Q: What does DFT (PBEsol) give for Cd$_{4}$ZnS$_{4}$Se [R3m, No. 160]?
A: The elastic Debye temperature θ$_{D}$ is 227.9 K.